Formula & System & Theory & Remark & Site-minimum formation energy, charge +1 [eV] & Formation energy at the most stable site in charge state -1 (hydride only at charge -1) [eV] \\
\hline
interstitial H in a-InGaZnO4 at a reduced density of 5.24 g/cm³ & N = 168 atoms, sample 7, E_F − E_CBM = 0, with respect to ½H2 & HSE06 (relaxed in HSE06) & a learned potential made the glass; not checked against measurements & -1.04 & 0.12 \\